Calculated properties

compound & space group & system & functional & remark & result \\
\hline
H atom transfer from adsorbed CH$_{2}$OH to the Si-terminated C54-TiSi$_{2}$(111) surface, leaving HCHO* & - & - & RPBE//rev-vdW-DF2 & - & barrier height from the adsorbed reactant to the transition state 0.80 eV \\
gaseous GeHF2 & - & name: difluorogermyl radical & binary-encounter-Bethe (BEB) theory on Hartree-Fock orbitals with an ωB97M-V threshold & not checked against measurements & total electron-impact ionization cross section at 100 eV 4.96 Å²; total electron-impact ionization cross section at 200 eV 4.33 Å²; total electron-impact ionization cross section at 500 eV 2.75 Å²; total electron-impact ionization cross section at 1000 eV 1.73 Å² \\
wurtzite GaN & - & N-site vacancy (V$_\text{N}$), charge 0, spin 1/2, about Cs symmetry, nucleus: Ga with 3 N at 1.95 to 1.96 Å, with the most spin & r2SCAN on HSE06 geometries & the isotropic part lacks core polarization; in a test radical the isotropic part was over 25% off the all-electron value & isotropic hyperfine parameter a(⁶⁹Ga) 776 MHz; Ga-69 dipolar hyperfine constant A$_{dip}$ (A∥ = A$_{iso}$ + 2A_dip) 32.5 MHz \\
the reaction N2H4* + Cl* → NH2NH* + HCl* on Ir(111) & - & - & RPBE//rev-vdW-DF2 & a lower minimum lies just before the saddle & energy barrier measured from the isolated adsorbed reactants 0.78 eV \\
Al$_{2}$Cu & I4/mcm, no. 140 & unsupported (110) film with a thickness of 3.11 nm, made, 29 atomic layers, both faces Al-terminated and cut 1.35 Å above the next Al layer & DFT (r2SCAN) & not checked against measurements & excess energy with respect to bulk at 0 K with metallic aluminum as the reference for surplus atoms 0.065 eV per atom; excess energy normalised by nominal surface area (T = 0 K, extra atoms referred to aluminum metal) 1.12 J m⁻² \\
diamond cubic Si & - & N–vacancy pair (N$_\text{Si}$–V$_\text{Si}$), charge 0, spin 1/2, about Cs symmetry, nucleus: Si with 4 Si at 2.36 Å, 3.8 Å from the atom with the most spin & hybrid DFT (HSE06) & the isotropic part lacks core polarization & Fermi-contact hyperfine coupling a for silicon-29 -26.9 MHz; anisotropic HF interaction constant b for ²⁹Si (defined by A∥ = a + 2b) -4.71 MHz \\
a-HfO$_{2}$ (6.7 OH/nm²) & - & reaction O-H* + Ru(tmm)(CO)3 → O-Ru(CO)3(tmm·H)* (Ru(tmm)(CO)3 = tricarbonyl(trimethylenemethane)ruthenium) at a full inhibitor layer of bis(dimethylamino)dimethylsilane (bound by SiMe2(NMe2)2 + H* → SiC4H12N* + C2H7N; 1.7 per nm²), less one molecule per cell,, 1.19 nm² cell & r2SCAN+rVV10 & not checked against measurements; one patch of a glass that a learned potential made & apparent activation energy relative to the separated reactants 0.71 eV; ΔE‡ (from the adsorbed state) 1.64 eV; ΔE‡ shift of the TS level by the inhibitor (inhibited − uninhibited, best site on each) 0.42 eV; energy of the adsorbed products relative to the separated reactants -0.52 eV \\
bixbyite Y$_{2}$O$_{3}$ & - & interstitial Mg (Mg$_\text{i}$), in the lowest form on its migration path & hybrid DFT (HSE06) & a rival form or path lies close; not checked against measurements & charge-state +2 relaxation volume, Fermi level pinned to the valence band edge 10.6 Å³; relaxation volume (charge state +2, electron reservoir at the CBM) 19.8 Å³ \\
free-standing 2H-WS$_{2}$ monolayer with Se at the S site & - & - & hybrid DFT (HSE06) & such sites, shapes and spins missed their lab check & net spin magnetic moment (q = 0) 0.0 μB; distance from Se to the nearest W atom, charge state q = 0 2.52 Å; Se Bader charge, charge state 0 -0.52 e \\
H$_{2}$* + Cl* → HCl* + H* on NiSi$_{2}$ (111), Si-terminated surface & - & - & rev-vdW-DF2 & - & breaking H–H bond length in the transition state 1.05 Å; H-Cl bond length in the transition state (forming bond) 1.55 Å; magnitude of the TS imaginary frequency with the slab atoms held fixed 711 cm-1; total net Bader charge of the adsorbed species in the TS geometry -0.62 e; E$_{ZPE}$(TS) − E$_{ZPE}$(IS) 0.00 eV \\
GaSb & F-43m & (110) surface, 19.5 Å slab, relaxed in the 1×1 cell, cut between atomic planes 2.17 Å apart, with Ga and Sb outermost on both sides & DFT (r2SCAN) & may be a surface state & energy to raise an electron from the highest filled state to the vacuum level 4.67 eV \\
hexagonal La$_{2}$O$_{3}$ & - & interstitial N (N$_\text{i}$) & DD-RSH-CAM & a lower state may be missing; r2SCAN misplaces the host's 4f levels; a charge may not be stable; the host's gap may be too wide; this method missed its lab check & (0/+1) defect level above the top of the valence band 3.17 eV; (0/+1) defect level below the bottom of the conduction band 3.11 eV; (−1/0) defect level above the top of the valence band 3.39 eV; (−1/0) defect level below the bottom of the conduction band 2.90 eV \\
CH3C adsorbed on Ni/Si-terminated NiSi(111) & - & - & RPBE//rev-vdW-DF2 & the same calculation in rev-vdW-DF2 missed its lab check & E$_{f}$ (vs. CH$_{4}$(g), H$_{2}$(g)) 2.20 eV \\
free pair of neutral magnesium and rhodium atoms & - & lowest electronic state found & scalar-relativistic r2SCAN & - & highest occupied molecular orbital (HOMO) energy at r = 1.8 Å -4.34 eV; highest occupied molecular orbital (HOMO) energy at r = 2 Å -4.04 eV; highest occupied molecular orbital (HOMO) energy at r = 2.2 Å -3.89 eV \\
the gas-phase dissociative ionization e⁻ + SnMe3(SiH3) → SnMe2(SiH3) + CH3⁺ + 2 e⁻ & - & - & CCSD(T)//ωB97X-D3(BJ) & not checked against measurements & thermodynamic energy threshold E$_{thr}$ at 0 K 12.73 eV \\
a-InGaZnO$_{4}$ model prepared by cooling at 270 K/ps & - & O atom (neighbours Zn at 1.96 Å (which has 4 O), Zn at 1.99 Å (5 O), In at 2.08 Å (4 O), Zn at 2.16 Å (4 O); 3.14 Å from the defect) at an O vacancy holding one H (charge +1; as H on metal; the missing O was bonded to 2 In and 1 Ga; nearest metals Ga at 1.5 Å, In at 2.2 Å, In at 2.7 Å, Ga at 3.5 Å and Ga at 3.6 Å) & HSE06 on r2SCAN geometries & such values missed their lab check; a learned potential made the glass & ¹⁷O quadrupolar coupling constant C_Q -3.49 MHz; quadrupolar asymmetry parameter η$_{Q}$ 0.66 \\
gaseous Ta(NtBu)(NH2) & - & name: amido(tert-butylimido)tantalum & PBE0-D3(BJ)//ωB97X-D3(BJ) & - & electronic energy difference (triplet minus singlet) 0.29 eV \\
OH-terminated α-cristobalite SiO$_{2}$(101) with 4.9 single Si-OH groups per nm² & - & band of the bend of OH bonded to Hf and Si (mixed with the bend of OH bonded to Si; motion of the slab's own bonds; 2 modes per cell) at the reacting site before the step Hf-O-H* + SiH3(NiPr2) → Hf-O-SiH3* + HNiPr2 (earlier: HfCl4 binds at O-H and loses Cl as HCl, then H2O replaces the grafted group's Cl with OH, releasing HCl (three times)), 1.6 nm² cell & r2SCAN+rVV10 & - & contrib. of named motion to band 41 % \\
free-standing (111) slab of monoclinic (P21/c) ZrO$_{2}$ with 5 cation layers & - & with 3 NH3 taken up on each face per 49 Å² cell & one-shot HSE06 on r2SCAN+rVV10 orbitals and geometries & this method missed its lab check; sensitive to the arrangement of H; the k-mesh can miss a band edge & ionization energy from the bulk VBM averaged over both surfaces 5.25 eV \\
gas-phase FeF$_{2}$(CO)$_{2}$ fragmenting into FeF(CO)$_{2}$ and atomic fluorine & - & - & PBE0-D3(BJ)//ωB97X-D3(BJ) & not checked against measurements; a ground state's spin is unsure & dissociation energy at 0 K 4.34 eV \\
Al3Sc & Pm-3m & Al on Sc's site & PBEsol + dilute-defect thermodynamics with r2SCAN vibrations & not checked against measurements & log10 of the equilibrium defect site fraction (per lattice site) at 400 °C, on-stoichiometry -12.0; log10 of the equilibrium defect site fraction (per lattice site) at 400 °C, 0.2 at.% Al excess -2.9; log10 of the equilibrium defect site fraction (per lattice site) at 400 °C, 0.2 at.% Sc excess -20.4 \\
EtI adsorbed on bare Ru(0001) & - & coverage 0.99 per nm², intact & rev-vdW-DF2 & the same calculation in r2SCAN+rVV10 missed its lab check; at best metastable, as a reacted form is lower in r2SCAN+rVV10 & binding energy to the surface (negative if bound) -1.44 eV \\
amorphous ternary oxide containing indium and gallium in a mole ratio of 1 to 5 & - & O atom (bonded to 3 Ga at 1.84 to 2.00 Å), defect-free, quenched sample 1 & r2SCAN with semicore states & such values missed their lab check; a learned potential made the glass & ¹⁷O quadrupolar coupling constant C_Q 4.31 MHz \\
manganese on the Al sublattice at the Σ3 (111)[1$\bar{1}$0] symmetric tilt grain boundary in NiAl with the CsCl structure & - & 7.04 solute atoms per nm² & LDA + Landauer transport & the same calculation in r2SCAN missed its lab check on pure metals' clean boundaries; what a magnetic solute adds depends strongly on the functional; may not be converged & solute-induced increase in specific grain boundary resistance 0.703 fΩ m²; RA 1.38 fΩ m²; average electron reflection coefficient 60.0 %; Landauer–Büttiker conductance per unit area 0.4345 ×10¹⁵ S/m² \\